Calculated properties

Crystal & Symmetry & System & Functional & Remark & Result \\
\hline
SnSe₂O₆ & #14 & holes & HSE06+SOC & - & maximum S²σ/τ at room temperature 7.7 ×10¹⁰ W/(m K² s); maximum S²σ/τ at 600 K 15 ×10¹⁰ W/(m K² s); maximum S²σ/τ at 900 K 20 ×10¹⁰ W/(m K² s) \\
GaIn₃N₄ & #8 & electrons & HSE06+SOC & - & maximum S²σ/τ at room temperature 1.2 ×10¹⁰ W/(m K² s); maximum S²σ/τ at 600 K 3.4 ×10¹⁰ W/(m K² s); maximum S²σ/τ at 900 K 6.1 ×10¹⁰ W/(m K² s) \\
alpha-Y₂Si₂O₇ & #2 & holes & r²SCAN+SOC & The holes are so heavy that they may hop rather than move in bands, which the calculation assumes & maximum S²σ/τ at room temperature 1.9 ×10¹⁰ W/(m K² s); maximum S²σ/τ at 600 K 2.4 ×10¹⁰ W/(m K² s); maximum S²σ/τ at 900 K 3.0 ×10¹⁰ W/(m K² s) \\
AlRhFeTi & #216 & holes & HSE06+SOC & - & maximum S²σ/τ at room temperature 9.2 ×10¹⁰ W/(m K² s); maximum S²σ/τ at 600 K 26 ×10¹⁰ W/(m K² s); maximum S²σ/τ at 900 K 54 ×10¹⁰ W/(m K² s) \\
Al(SO4)(OH) & C2/c & electrons & r²SCAN+SOC & - & maximum S²σ/τ at room temperature 2.9 ×10¹⁰ W/(m K² s); maximum S²σ/τ at 600 K 8.1 ×10¹⁰ W/(m K² s); maximum S²σ/τ at 900 K 15 ×10¹⁰ W/(m K² s) \\
Ga4GeSb2Te & I-42m & holes & r²SCAN+SOC & The undoped crystal's own electrons and holes change the coefficient by 10 μV/K or more up to 10¹⁸ per cm³ at 600 K and up to 10¹⁹ at 900 K, and the second set's often at heavier doping and lower temperature too. Those values, of which some even have their sign reversed, hang on the gap, and on giving electrons and holes the same relaxation time. r2SCAN usually makes a gap too narrow. HSE06 gives these bands a gap of 0.74 eV & peak relaxation-time-normalized power factor at room temperature with S at least 100 μV K⁻¹ in absolute value 4.4 ×10¹⁰ W/(m K² s); peak relaxation-time-normalized power factor at 600 K with S at least 100 μV K⁻¹ in absolute value 16 ×10¹⁰ W/(m K² s); peak relaxation-time-normalized power factor at 900 K with S at least 100 μV K⁻¹ in absolute value 38 ×10¹⁰ W/(m K² s) \\
CuKS & #62 & holes & HSE06+SOC & - & maximum S²σ/τ at room temperature 33 ×10¹⁰ W/(m K² s); maximum S²σ/τ at 600 K 45 ×10¹⁰ W/(m K² s); maximum S²σ/τ at 900 K 51 ×10¹⁰ W/(m K² s) \\
Ga₇Se₁₀ & #155 & holes & r²SCAN+SOC & The holes are so heavy that they may hop rather than move in bands, which the calculation assumes & maximum S²σ/τ at room temperature 4.2 ×10¹⁰ W/(m K² s); maximum S²σ/τ at 600 K 5.1 ×10¹⁰ W/(m K² s); maximum S²σ/τ at 900 K 7.0 ×10¹⁰ W/(m K² s) \\
SnNa₃Si₃O₉F & #12 & electrons & HSE06+SOC & - & maximum S²σ/τ at room temperature 3.0 ×10¹⁰ W/(m K² s); maximum S²σ/τ at 600 K 8.2 ×10¹⁰ W/(m K² s); maximum S²σ/τ at 900 K 15 ×10¹⁰ W/(m K² s) \\
NpNa₅O₆ & #12 & holes & r²SCAN+SOC & The undoped crystal's own electrons and holes change the coefficient by 10 μV/K or more up to 10¹⁹ per cm³ at 900 K, and the second set's often at heavier doping and lower temperature too. Those values hang on the gap, and on giving electrons and holes the same relaxation time. r2SCAN usually makes a gap too narrow. HSE06 gives these bands a gap of 2.94 eV; The holes are so heavy that they may hop rather than move in bands, which the calculation assumes & maximum S²σ/τ at room temperature 7.8 ×10¹⁰ W/(m K² s); maximum S²σ/τ at 600 K 6.7 ×10¹⁰ W/(m K² s); maximum S²σ/τ at 900 K 5.9 ×10¹⁰ W/(m K² s) \\
AlCuSiSe₄ & #82 & electrons & HSE06+SOC & - & maximum S²σ/τ at room temperature 9.9 ×10¹⁰ W/(m K² s); maximum S²σ/τ at 600 K 33 ×10¹⁰ W/(m K² s); maximum S²σ/τ at 900 K 59 ×10¹⁰ W/(m K² s) \\
CdIn2S4 & Fd-3m & electrons & r²SCAN+SOC & - & peak relaxation-time-normalized power factor at 600 K with S at least 100 μV K⁻¹ in absolute value 4.2 ×10¹⁰ W/(m K² s); peak relaxation-time-normalized power factor at 900 K with S at least 100 μV K⁻¹ in absolute value 8.6 ×10¹⁰ W/(m K² s) \\